DFT results

SiO<sub>2</sub> (amorphous, OH surface density 4.1/nm²), etch step (*O)3Si(OH) + H2O(g) + H2O(g) → (*O)2Si(OH)2 + *OH + H2O(g) (H2O breaking the Si-O back bond, with a second H2O as the proton's relay), at the Si that starts bonded to O at 1.60, O at 1.63, O at 1.64 and O at 1.64 Å, whose 1.64 Å bond breaks, 1.45 nm² cell / r²SCAN+rVV10 (remark: this method missed its lab check on barriers; a higher saddle may lie on the way; one patch of a glass that a learned potential made; one site of one small amorphous model; the surface is metastable, as it has a lower form) / E(TS) − E(adsorbed reactants) 1.43 eV / transition-state energy minus the sum of the isolated reactant energies 0.00 eV / reverse barrier height measured from the adsorbed product state 1.02 eV
rutile SnO<sub>2</sub> (space group No. 136), H<sub>i</sub> defect, charge +1, atom: O with 1 H at 0.99 Å and 3 Sn at 2.19 to 2.21 Å, 1.0 Å from the defect / r²SCAN ΔSCF (remark: such values missed their lab check) / O 1s binding energy shift with respect to the pristine bulk 2.59 eV / O 1s BE shift due to initial-state effects, relative to the perfect lattice 2.15 eV / final-state term of the O 1s CLS (referenced to the defect-free bulk) 0.44 eV
the reaction Mo(N(CH3)2)4* → Mo(CH3NCH2)(N(CH3)2)3* + H* on Mo/N-terminated β-Mo2N(001) / harmonic transition-state theory on r²SCAN+rVV10//rev-vdW-DF2 (remark: the same calculation in rev-vdW-DF2 missed its lab check on barriers; may include the slab's own magnetism) / 200 °C forward rate constant, log10(k/s⁻¹) 6.5 / 300 °C forward rate constant, log10(k/s⁻¹) 7.6 / 400 °C forward rate constant, log10(k/s⁻¹) 8.3 / log10 of the backward rate constant in site⁻¹ s⁻¹ at 300 °C and unit coverages 3.6 / reactive sticking coefficient at 300 °C (log10) 0.0
Si(100)-(2×1), with one F on each dimer atom, recoil ejection of F from the surface, kick along the outward normal to the F atom, which has 1 F-Si bond to the surface and is outermost, 1.18 nm² cell at 0 K, one trajectory after a recoil of 6.914 eV / r²SCAN molecular dynamics / upward displacement of the F atom at 6.73 fs 0.53 Å / upward displacement of the F atom at 14.89 fs 1.06 Å / upward displacement of the F atom at 25.39 fs 1.58 Å / upward displacement of the F atom at 36.52 fs 2.01 Å / upward displacement of the F atom at 52.98 fs 2.52 Å / upward displacement of the F atom at 72.05 fs 3.03 Å
rearranged form of bare β-Si3N4(0001), after replacing 2 N by 3 O at 2.0 places per nm², 1.50 nm² cell / r²SCAN+rVV10 (remark: a rebuilt layer, which a real surface needn't reach; from a provisional projection) / mean O-Si ICOHP for added oxygen bonded to 2 Si -8.64 eV / mean O-Si bond order (ICOBI) for added O bonded to 2 Si 0.76
Al3Li (space group Pm-3m), Li vacancy / DFT (r2SCAN) / ΔV<sub>rel</sub>, 108-site supercell -5.0 Å³
adsorbed CH<sub>3</sub>CH on Al/Sc-terminated Al<sub>3</sub>Sc(111) / rev-vdW-DF2 / shortest C-Al distance (adsorbate C, surface Al) 2.11 Å / shortest C-Sc distance (adsorbate C, surface Sc) 2.25 Å / shortest H-Sc distance (adsorbate H, surface Sc) 2.17 Å / longest C–H bond in the adsorbed species 1.13 Å / internal C-C bond length of the adsorbate 1.53 Å
amorphous Al<sub>2</sub>O<sub>3</sub> with 7.2 OH per 100 Å² of surface, reaction C6H6N* + H2 → aniline + H* at a full inhibitor layer of aniline (bound by aniline + OH* → C6H6N* + H2O; 4.5 per nm²), 1.11 nm² cell, gas at 10 Pa / transition-state theory on ωB97M-V//r²SCAN+rVV10 (remark: r2SCAN+rVV10 missed its lab check on layers' densities and losses; one patch of a glass that a learned potential made; the slab has a lower form) / Arrhenius activation energy at 250 °C, relative to the adsorbed state 1.90 eV / log10 of the first-order rate constant for reaction of the adsorbed species, in s⁻¹, at 250 °C -6.5 / log10 of the reverse rate constant in s⁻¹ at 250 °C 5.9 / base-10 logarithm of the product desorption rate constant in s⁻¹ at 250 °C 13.0 / log10 of the reactive sticking coefficient at 250 °C -20.5
amorphous oxide with a metal composition of In:Ga:Zn = 1:3:2, O atom (bonded to 3 Ga and 1 Zn; 2.67 Å from the defect) at an O vacancy holding one H (charge -1; as H on metal; the missing O was bonded to 1 Ga and 3 Zn; nearest metals Ga at 1.6 Å, Zn at 1.6 Å, Ga at 2.0 Å, Ga at 3.2 Å and Ga at 3.3 Å) / DFT (r2SCAN) (remark: not checked against measurements; a learned potential made the glass; it may ionize in a larger cell; metals trap two of the electrons, and in HSE06 such forms are almost never as stable as charge +1; without the cell's charged background, about 0.2 eV higher per unit of positive charge; with the core hole its sign may differ) / initial-state contribution to the O 1s binding energy shift from the average over O atoms in the defect-free film 0.61 eV / O 1s BE shift (initial state only, same atom, defective minus pristine) -0.23 eV
TiB (space group Pnma) / hybrid DFT (HSE06) (remark: not checked against measurements) / G/A (ballistic) across (111) 0.845 ×10¹⁵ S/m² / average Sharvin conductance per unit area over all plane orientations 0.700 ×10¹⁵ S/m²
an O vacancy in amorphous InGaZnO4 (cooled at 3 K/ps), 168-atom sample no. 7, Fermi level at the conduction band minimum, against ½O2 / HISS (remark: a learned potential made the glass; not checked against measurements) / min. E<sub>f</sub> over sites (charge state +2) 3.59 eV / min. E<sub>f</sub> over sites (charge state 0) 2.68 eV
the gas-phase dissociative electron attachment e⁻ + SbOF3 → SbOF2⁻ + F / ωB97M-V//ωB97X-D3(BJ) (remark: not checked against measurements) / thermodynamic threshold energy at 0 K -0.27 eV
decomposition of adsorbed acetylacetonate to CH<sub>3</sub>C(O)CHC(CH<sub>2</sub>)O* and H* over Ni(111), acac: acetylacetonate / harmonic transition-state theory on optB88-vdW//rev-vdW-DF2 (remark: the same calculation in rev-vdW-DF2 missed its lab check on barriers) / 200 °C forward rate constant, log10(k/s⁻¹) 7.0 / 300 °C forward rate constant, log10(k/s⁻¹) 8.2 / 400 °C forward rate constant, log10(k/s⁻¹) 9.0 / log10 of the backward rate constant in site⁻¹ s⁻¹ at 300 °C and unit coverages 7.2
Ag-substituted Pt(111) (one host atom replaced in the top layer) / r²SCAN+rVV10 on rescaled rev-vdW-DF2 geometries (remark: the same calculation in rev-vdW-DF2 missed its lab check on pure metals) / substitution energy E<sub>sub</sub> (Ag on the Pt site, elemental solid reference states) -0.30 eV / energy of segregation from the corresponding site 4.6 Å deep to this site (negative if favorable) -0.34 eV
amorphous HfO<sub>2</sub> with 6.7 OH per 100 Å² of surface, reaction [C2H5O]* + Hf(NMe2)4 → NMe2* + [C2H5O]Hf(NMe2)3 (Hf(NMe2)4 = tetrakis(dimethylamido)hafnium) at a full inhibitor layer of ethanol (bound by EtOH + OH* → C2H5O* + H2O; 5.9 per nm²), 1.19 nm² cell, gas at 10 Pa / transition-state theory on rev-vdW-DF2//r²SCAN+rVV10 (remark: not checked against measurements; from a constrained structure, not a true saddle; one patch of a glass that a learned potential made; with estimated vibrations) / Arrhenius activation energy at 250 °C, relative to the adsorbed state 2.67 eV / log10 of the first-order rate constant for reaction of the adsorbed species, in s⁻¹, at 250 °C -18.3 / log10 of the reverse rate constant in s⁻¹ at 250 °C -6.9 / log10 of the reactive sticking coefficient at 250 °C -31.9
Cl_O in an amorphous-SiO<sub>2</sub> stack between W(110) electrodes carrying 1.8×10¹⁴ additional O per cm², 2.2 Å from the electrode's outer plane at interface 1, at a site bonded to 1 Si + 2 W, 8.8×10¹³ per cm² / LAK (remark: one site in one model; the defect moves or rebonds away from this site; only its sign was checked against measurements) / shift of the metal/oxide barrier for electrons (positive toward higher effective work function) 0.16 eV
a shorted capacitor of polar (Pca21) Hf0.5Zr0.5O2 (001) between Pt(110) electrodes, 8 cation planes thick, ordered alloy, fcc Pt strained to fit the film, abrupt single-domain model, polarization counted from cubic fluorite / PBEsol with a finer k-mesh on r²SCAN+rVV10 geometries (remark: the same calculation in HSE06 missed its lab check; the electrode is strained by up to 5.7%; an electrode reconstructed) / φ<sub>Bn</sub> at the interface where P points from the electrode into the film 2.27 eV / conduction-band offset from the electrode Fermi level (P toward the interface) 2.73 eV / hole barrier height for polarization directed away from the interface 1.77 eV / depth of the valence-band maximum below the electrode Fermi level (P toward the interface) 1.31 eV
amorphous oxide with a metal composition of In:Ga:Zn = 3:2:1, O atom (bonded to 2 Ga and 1 Zn at 1.85 to 1.97 Å), defect-free, quenched sample 1 / HSE06 on r²SCAN geometries (remark: such values missed their lab check; a learned potential made the glass) / ¹⁷O NMR quadrupolar coupling parameter C_Q 3.85 MHz
Pca2₁ HfO<sub>2</sub> with 6.25% Al on cation sites, compensated by vacancies on 1.56% of O sites, stress-free, one quasi-random Hf30Al2O63 cell, uniform polarization reversal with oxygen crossing the cation planes, through Pbcm / r²SCAN+rVV10 / mean displacement of the anion sublattice relative to the cation sublattice 0.743 Å / anion effective charge Z<sub>eff</sub> averaged over its displacement -2.03 e
titanium aluminum nitride (TiAlN<sub>2</sub>) (space group No. 141), Ag<sub>i</sub> defect, an ordered alloy / PBEsol on r²SCAN geometries (remark: not checked against measurements) / E<sub>sol</sub>(Ag) vs. bulk Ag 11.56 eV
wurtzite ZnO (space group P63mc), Cu on Zn's site next to a vacancy of Zn, charge +1, spin 2, about C1 symmetry, nucleus: O with 1 Cu at 1.82 Å and 2 Zn at 1.95 Å, 1.82 Å from the atom with the most spin / DD-PBE0 on HSE06 geometries (remark: the ground state is unsure; sensitive to the k-mesh) / isotropic ¹⁷O hyperfine constant A<sub>iso</sub> -8.24 MHz / oxygen-17 anisotropic hyperfine constant b, defined by A∥ = a + 2b -13.9 MHz / ¹⁷O C<sub>Q</sub> -5.21 MHz / site spin magnetisation (Voronoi-cell integration) 0.407 electrons
diffusion of the Ni self-interstitial along the (011) twin boundary in MnP-type NiSi / DFT (r2SCAN) (remark: not checked against measurements) / ΔE<sub>m</sub> ([100]) 1.31 eV / ΔE<sub>m</sub> ([01-1]) 1.29 eV
IrH(PF<sub>3</sub>)<sub>4</sub> dissociation into IrH(PF<sub>3</sub>)<sub>3</sub> and PF<sub>3</sub> on the Si-terminated (011) surface of IrSi (lattice axes b < a < c) / r²SCAN+rVV10//rev-vdW-DF2 (remark: this method puts whole depositions too far uphill) / reaction energy relative to isolated adsorbed species, without coadsorbate interactions -2.17 eV
Au on Mo's site in free-standing monolayer 2H-MoSe2 / dielectric-dependent range-separated hybrid r²SCAN (remark: such values missed their lab check) / transition level ε(0/-) measured from the VBM 1.56 eV / transition level ε(0/-) measured down from the CBM 0.88 eV / ε(0/-1) − E<sub>vac</sub> -4.43 eV
gas-phase dissociative ionization e⁻ + CuCl(SMe2) → Cu(SMe2) + Cl⁺ + 2 e⁻ / B2GP-PLYP-D3(BJ)//ωB97X-D3(BJ) (remark: not checked against measurements) / thermodynamic threshold energy at 0 K 17.88 eV
tetragonal (P42/nmc) ZrO2 with Y on 3.12% of the cation sites and Ta on 3.12% of the cation sites, stress-free, one quasi-random Zr30YTaO64 cell / hybrid DFT (HSE06) (remark: not checked against measurements) / calculated VBM–CBM gap (counting any defect levels) 5.6 eV
BaMgSi (space group P4/nmm), r2SCAN structure / r²SCAN + Boltzmann transport with a constant relaxation time (remark: this method missed its lab check on Hall coefficients for a constant mean free path; its Fermi surface is small, so slight doping could change this greatly; the mean Hall coefficient's sign depends on the scattering that is assumed; so anisotropic that a polycrystal's value can lie far from the mean) / low-field Hall coefficient R<sub>0</sub> for H ∥ a at T = 295 K -32.8 ×10⁻¹⁰ m³/C / ordinary weak-field Hall coefficient at 295 K with the field along the c axis (negative for electron-like carriers) -28.9 ×10⁻¹⁰ m³/C / ordinary ⟨R<sub>H</sub>⟩ (295 K, B → 0, orientation average) -31.5 ×10⁻¹⁰ m³/C
surface reaction Co(CH<sub>2</sub>CHCH<sub>2</sub>)(CO)<sub>3</sub>(ads) + H(ads) → Co(CO)<sub>3</sub>(ads) + CH<sub>3</sub>CHCH<sub>2</sub>(ads) on Al/Co-terminated CoAl(110) / r²SCAN+rVV10//rev-vdW-DF2 (remark: this method puts whole depositions too far uphill; the slab's lower magnetic state isn't used) / reaction energy relative to isolated adsorbed species, without coadsorbate interactions -3.01 eV
gas-phase reaction PtCl2(CO)2 + HI → PtClI(CO)2 + HCl / transition-state theory with Eckart tunneling on CCSD(T)//ωB97X-D3(BJ) (remark: the same calculation in ωB97M-V missed its lab check on rates; its basis overbinds saddles with such heavy atoms, so the barrier is probably too low) / log10 of the bimolecular rate constant in cm³/(molecule·s) at 100 °C (high-pressure limit) -20.9 / log10 of the bimolecular rate constant in cm³/(molecule·s) at 200 °C (high-pressure limit) -19.3 / log10 of the bimolecular rate constant in cm³/(molecule·s) at 300 °C (high-pressure limit) -18.2 / log10 of the bimolecular rate constant in cm³/(molecule·s) at 400 °C (high-pressure limit) -17.4
hafnium copper antimonide (Hf<sub>2</sub>CuSb<sub>3</sub>) (space group No. 115), r2SCAN structure / hybrid DFT (HSE06) / average carrier speed at the Fermi level 6.99 ×10⁵ m/s
reaction MoF5* + BH2* → MoF4* + BH2F* on Mo(110) precovered with 23.2 B per nm², 1.12 nm² cell / RPBE//rev-vdW-DF2 (remark: this method puts whole depositions too far uphill; a ligand has nearly left the adsorbed molecule; an adsorbed state may be short-lived; a bond is so stretched that an adsorbate may be little more than its pieces) / reaction energy relative to isolated adsorbed species, without coadsorbate interactions -1.35 eV
surface reaction C<sub>2</sub>H<sub>4</sub>_ads → CH<sub>2</sub>CH_ads + H_ads on RhAl(110), Al/Rh termination / r²SCAN+rVV10//rev-vdW-DF2 (remark: the same calculation in rev-vdW-DF2 missed its lab check) / barrier height from the adsorbed reactant to the transition state 0.71 eV / E<sub>TS</sub> relative to the gas-phase reactant -0.57 eV